Formula  Symmetry  System  Method  Remark  Result
gold (Au)  Fm-3m, cubic  substitutional Y solute on the Au site at a coherent (111) twin boundary, with respect to the same site in the bulk  r2SCAN (VASP)  not checked against measurements  E_seg (hexagonal stacking, 0.0 Å from the fault midplane) -0.011 eV; relative energy of the site with local cubic stacking at a distance of 2.4 Å from the middle of the fault -0.026 eV; relative energy of the site with local cubic stacking at a distance of 4.8 Å from the middle of the fault -0.006 eV
TiSi2  Fddd  free-standing 2.98 nm thick (001) film, with a the shortest axis and c the longest, 14 atomic layers, with 5.1 N atoms/nm² adsorbed in an ordered layer on the top face  PBEsol on rescaled r2SCAN geometries  functionals differ widely on its moments  DOS(E_F) normalised by the number of atoms in the conductor 0.442 states/(eV atom)
isolated slab of 6 cation layers cut parallel to the (100) plane of β-Ga2O3 (space group C2/m)  -  indexed on a 12.2 × 3.0 × 5.8 Å cell, 2×1 supercell, clean, 1 In substituting for Ga per 35 Å² cell in the outermost cation layer  r2SCAN+rVV10  not checked against measurements  dopant-induced mean bond-vector change of cation layer 1 (layers counted from the face near the dopants) 0.12 Å; dopant-induced mean bond-vector change of cation layer 2 (layers counted from the face near the dopants) 0.02 Å; dopant-induced mean bond-vector change of cation layer 3 (layers counted from the face near the dopants) 0.00 Å; dopant-induced mean bond-vector change of cation layer 4 (layers counted from the face near the dopants) 0.00 Å; dopant-induced mean bond-vector change of cation layer 5 (layers counted from the face near the dopants) 0.00 Å; dopant-induced mean bond-vector change of cation layer 6 (layers counted from the face near the dopants) 0.00 Å
4H-SiC(000-1) with hydrogen surface termination  -  reaction NH2(g) + H* → NH3(g) (abstraction by a radical) at a surface C atom, 0.98 nm² surface cell  r2SCAN+rVV10  this method missed its lab check on barriers  activation energy from the adsorbed state 0.08 eV; ΔE‡ relative to separated reactants -0.08 eV; reverse barrier height measured from the adsorbed product state 0.54 eV; maximum rise in energy from any state to a later one on the full reaction and desorption profile 0.22 eV
SiH3Cl on the Si-terminated RhSi(011) surface (MnP type, axes b < a < c) with a precoverage of 15.2 F per nm²  -  1.58 nm² surface supercell  rev-vdW-DF2  the surface itself rearranges; the layer rearranges into a lower form than its reference; an adsorbed state may be short-lived; the layer has a lower arrangement that the search missed; may include a further rebuilding of the surface; the layer is metastable  r(Si–H) within the adsorbate 1.49 Å; r(Si–Cl) within the adsorbate 2.08 Å
phosphosilicate glass with one P to eight Si (modelled as Si32P4O74)  -  reaction Si-O + CH3OH → Si-OCH3 + H-O of one molecule with one Si-O bond, at one 1.62 Å bond picked as typical, with the attacked Si bonded to 4 O, and the leaving O to 2 Si at an angle of 131° to the bond, at the transition state  r2SCAN+rVV10  the glass is a bond-switching model  imaginary wavenumber ν̃‡ with the spectator glass atoms fixed 395 cm⁻¹; Si(attacked)–O(leaving) distance 2.04 Å; distance between the attacked Si and the O of the molecule 1.76 Å; interatomic distance between the reacting molecule's O and the migrating H 1.30 Å; leaving O–transferred H separation 1.11 Å
(111) surface of cubic bixbyite In2O3, initially clean, following adsorption of 6.8 HCl nm⁻²  -  surface unit cell of 1.78 nm²  RPBE//r2SCAN+rVV10  a rebuilt layer, which a real surface needn't reach  ΔV_vac relative to the unmodified surface, referenced to the bulk-like potential in the slab interior 1.64 eV
rhodium metal (Rh)  Fm-3m, cubic  unsupported 1.21-nm-thick nanosheet with (110) faces, made, 9 atomic layers thick, top surface covered by an ordered fluorine overlayer at 9.8 atoms nm⁻², T = 300 K, current ∥ [1-10]  r2SCAN  not checked against measurements; magnetic here, unlike the bulk, perhaps spuriously; functionals differ widely on its moments  ballistic conductance per unit width at E − E_F = -0.2 eV 23.2 G₀/nm; ballistic conductance per unit width at E − E_F = -0.1 eV 22.2 G₀/nm; ballistic conductance per unit width at E − E_F = +0.1 eV 23.5 G₀/nm; ballistic conductance per unit width at E − E_F = +0.2 eV 23.4 G₀/nm
Mo  Im-3m  Ta-O pair (Ta on Mo's site and interstitial O), 108-site supercell, 1.94 Å apart, sharing 3 host neighbours, O beside 4 Mo  r2SCAN  -  minimum O-Mo distance 1.93 Å
protonolysis reaction Ta(NH2)I4(g) + NH3(g) → Ta(NH2)2I3(g) + HI(g)  -  -  transition-state theory with Eckart tunneling on r2SCAN-D4//ωB97X-D3(BJ)  the same calculation in ωB97M-V missed its lab check on rates  log10(k_∞/cm³ molecule⁻¹ s⁻¹) at 100 °C -14.8; log10(k_∞/cm³ molecule⁻¹ s⁻¹) at 200 °C -14.6; log10(k_∞/cm³ molecule⁻¹ s⁻¹) at 300 °C -14.4; log10(k_∞/cm³ molecule⁻¹ s⁻¹) at 400 °C -14.2
gas-phase dissociation AsMe2(NiPr2) → AsMe(NiPr2) + CH3  -  -  B2GP-PLYP-D3(BJ)//ωB97X-D3(BJ)  not checked against measurements  D_0 2.54 eV
a Ge dangling bond (backed by three O) near the interface of GeO2 on Ge(001)  -  3.7 Å into the amorphous GeO2 from interface 2, total charge 0, reaction: Ge• + H2O → Ge-OH + H  r2SCAN+rVV10  one path at one site in one model; the released atom ends up bonded, not free; not checked against measurements  reverse reaction barrier 1.56 eV
tetragonal P42/nmc HfO2 with Si and Sn substituting 6.25% and 6.25% of the cations, respectively  -  0 GPa, Hf28Si2Sn2O64 quasirandom supercell, single configuration  r2SCAN+rVV10  this method missed its lab check; the polar phase is strongly distorted; the tetragonal cell is distorted, and is tetragonal only on average  energy difference from the polar Pca2_1 phase, E − E(Pca2_1) -34.7 meV per formula unit
gaseous AlH3(NHMe2)  -  name: (dimethylamine)trihydridoaluminium  binary-encounter-Bethe (BEB) theory on G0W0 levels//ωB97X-D3(BJ)  this method missed its lab check  maximum total ionisation cross section by electron impact 12.9 Å²
the reaction TiCpCl3* → TiCpCl2* + Cl* on Al-terminated Al3Ti(110) precovered with 5.0 C2H5 per nm²  -  1.4 nm² cell  rev-vdW-DF2  this method missed its lab check on clean surfaces' barriers; the program warned about an electronic state; the layer rearranges into a higher form than its reference, and a lower one may exist  energy barrier for the surface reaction from the adsorbed initial state 0.70 eV; TS energy vs. gas-phase reactant 0.23 eV
a-SiO2 surface model carrying 1.4 free OH per square nanometre  -  one impact of a neutral 5 eV Cl atom, normal incidence, impact line 0.34 Å from an O atom 0.6 Å below the top and 1.46 Å from a Si atom 1.2 Å below the top, slab at 0 K, at peak force on the projectile  r2SCAN+rVV10 on r2SCAN geometries  not checked against measurements; one trajectory, not a mean; a learned potential made the glass  potential energy referenced to the undisturbed surface and a distant projectile 1.56 eV
an SnS-type monolayer of SnSe  -  at -2% biaxial strain, in a form that is relaxed from a start with the two planes slid opposite ways, and the metals close together between the chalcogens, on the polar form's lattice  r2SCAN  not checked against measurements  total energy with respect to the polar structure 195.56 meV per 4-atom cell
monoclinic zirconium dioxide  P21/c, monoclinic  Ti_{Zr}-F_{O}, charge 0, spin 1/2, on the O site with 3 Zr at a mean 2.09 Å, about C1 symmetry, nucleus: O with 1 Ti at 2.03 Å and 2 Zr at 2.05 to 2.11 Å, 2.03 Å from the atom with the most spin  DD-PBE0 on HSE06 geometries  -  isotropic hyperfine interaction with the oxygen-17 nucleus 3.88 MHz; anisotropic part b of the ¹⁷O hyperfine interaction (A∥ = a_iso + 2b) -2.07 MHz; ¹⁷O NQCC -1.22 MHz; integrated spin magnetization in the atom's Voronoi volume 0.015 electrons
diamond cubic silicon  Fd-3m, cubic  C_{i}-Te_{Si}, lowest-energy configuration for each charge state  r2SCAN  -  lowest principal value of the force dipole tensor at defect charge q = +2, Fermi level at the top of the valence band (positive when it dilates the crystal) 3.9 eV; intermediate principal component of the defect elastic dipole in charge state +2, Fermi energy at the valence-band maximum, positive for a defect that expands the host 11.1 eV; largest elastic dipole eigenvalue at charge +2, Fermi energy at the valence-band maximum (positive if the lattice expands) 20.7 eV
HfZrO4  Pc  Sb on Hf's site, net spin 0 μB at charge +1 and 1 μB at charge 0  r2SCAN  one charge is never the lowest (negative U)  ΔQ (+1/0) 2.46 amu^½ Å; largest atomic displacement between the +1 and 0 charge states 0.30 Å
dissociation of adsorbed N2O into adsorbed N2 and O on PF3-precovered Ru(0001) (2.9 PF3 per nm²)  -  1.02 nm² surface supercell  rev-vdW-DF2  this method missed its lab check on clean surfaces' barriers  energy barrier for the surface reaction from the adsorbed initial state 0.10 eV; E_a,rev (from separately adsorbed products) 2.97 eV; TS energy vs. gas-phase reactant -1.08 eV; coverage-induced shift of the transition-state energy from its clean-surface value, both relative to the gas phase 0.13 eV
gallium zinc oxide (amorphous, 2 Ga per 1 Zn)  -  Zn atom (with a share of the trapped electrons; neighbours O at 2.10, 2.12 and 2.14 Å; nearest metal Ga at 2.43 Å; 4.0 Å from the defect) at interstitial H (charge -1; as a hydroxyl; nearest metals Ga at 2.4 Å, Zn at 2.7 Å, Ga at 2.8 Å, Ga at 3.0 Å and Ga at 3.0 Å)  r2SCAN  a learned potential made the glass; metals trap two of the electrons  additional s electron count in the atom's sphere compared with its defect-free value 0.09
La,V-codoped polar orthorhombic HfO2 (Pca2₁) with 6.25% La and 6.25% V on the cation sites  -  0 GPa, Hf28La2V2O64 quasirandom supercell, single configuration  HSE06  not checked against measurements  mean optical dielectric constant 4.50
zirconium carbide (ZrC)  Fm-3m, cubic  Ni_{i}  PBEsol on r2SCAN geometries  not checked against measurements  E_sol(Ni) vs. bulk Ni 4.33 eV
amorphous InGaZnO_x (In/Ga/Zn molar ratio 1/4/1)  -  Ga atom (neighbours O at 1.86, 1.87 and 1.90 Å; H at 1.55 Å; nearest metal Zn at 2.96 Å; 1.55 Å from the defect) at an O vacancy holding one H (charge +1; as H on metal; the missing O was bonded to 1 In and 3 Ga; nearest metals Ga at 1.9 Å, Ga at 2.1 Å, Ga at 2.5 Å, In at 2.5 Å and Ga at 3.2 Å)  HSE06 on r2SCAN geometries  such values missed their lab check; a learned potential made the glass; the sign means little, as η is near 1  ⁷¹Ga quadrupolar coupling constant C_Q 26.9 MHz; EFG asymmetry parameter η 0.90
Ru2Al3 intermetallic  I4/mmm, tetragonal  Mo_{Al}, lowest-energy inequivalent site, rich limits bounded by the elemental phases or spontaneous vacancy formation, competing compounds not considered  RPBE on r2SCAN geometries  not checked against measurements  solution energy of Mo under Ru-rich conditions, relative to bulk Mo 0.06 eV; solution energy of Mo under Al-rich conditions, relative to bulk Mo 1.18 eV
surface-hydroxylated (0001) α-Al2O3 (areal density of bridging OH = 15.3 nm⁻²)  -  C atom (bonded to H and 2 C; one of 6 alike) of intact adsorbed Mg(EtCp)2, surface coverage 0.73 nm⁻²  HSE06 ΔSCF on r2SCAN+rVV10 geometries  its lab check passed, but had no case like this; partly dissociated, with a bond stretched by over 18%  C 1s core-level binding energy (CLBE, from the surface's pre-adsorption vacuum level, aligned to one measured peak) 286.76 eV
single O atom adsorbed on Al(110)  -  -  transition-state theory on RPBE with r2SCAN+rVV10's prefactor  the same calculation in r2SCAN+rVV10 missed its lab check on barriers  surface-diffusion hop rate per path, lowest-barrier direction, 25 °C 0.80 s⁻¹; surface-diffusion hop rate per path, lowest-barrier direction, 100 °C 340 s⁻¹; surface-diffusion hop rate per path, lowest-barrier direction, 250 °C 340000 s⁻¹; surface-diffusion hop rate per path, lowest-barrier direction, 400 °C 1.5e+07 s⁻¹
Dy2O3  Ia-3  Fe on Dy's site, on the 8a site with 6 O neighbours at a mean 2.28 Å  r2SCAN with HSE06 band edges  less sure for a partly filled d or f shell; the host's gap may be too narrow; this method missed its lab check  (+2/+1) CTL above the VBM 1.15 eV; (+2/+1) CTL below the CBM 4.31 eV; (+1/0) CTL above the VBM 1.44 eV; donor ionization energy (+1/0) 4.01 eV; acceptor ionization energy (0/−1) 3.61 eV; (0/−1) CTL below the CBM 1.85 eV
exit-channel complex of the gas-phase BBr2CH3 + Al(CH3)3 → BBr(CH3)2 + Al(CH3)2Br ligand exchange  -  S = 0  r2SCAN-D4//ωB97X-D3(BJ)  not checked against measurements  298 K enthalpy referenced to the isolated reactants -164.8 kJ/mol
indium zinc oxide (amorphous, 1 In per 2 Zn)  -  In atom (with a share of the trapped electrons; neighbours O at 2.11, 2.16 and 2.39 Å; nearest metal In at 3.10 Å; 3.88 Å from the defect) at an O vacancy holding one H (charge -1; as H on metal; the missing O was bonded to 2 In and 2 Zn; nearest metals Zn at 1.9 Å, In at 2.1 Å, Zn at 2.4 Å, In at 2.5 Å and Zn at 2.9 Å)  r2SCAN  not checked against measurements; a learned potential made the glass; it may ionize in a larger cell; metals trap two of the electrons, and in HSE06 such forms are almost never as stable as charge +1; includes a lasting rearrangement of the glass; without the cell's charged background, about 0.2 eV higher per unit of positive charge; with the core hole its sign may differ  In 1s binding energy shift in the initial-state approximation, relative to the In mean in the pristine film 0.25 eV; ΔE_B(In 1s, initial state) with respect to the same site in the defect-free cell 0.07 eV
gas-phase oxidative addition MoHCp(CO)2 + CH3OH → MoH2(CH3O)Cp(CO)2  -  -  ωB97X-D3(BJ)  a species has a lower, rearranged form  net atomic charge of Mo in the product from Hirshfeld population analysis 0.41 e